PET-OMAD-S (machine-learned potential) run on ordered Hf₀.₂₅Ti₀.₇₅Si₂ (space group Pmm2, #25) (remark: without LO-TO splitting) finished: highest optical phonon frequency at Γ = 459 cm^-1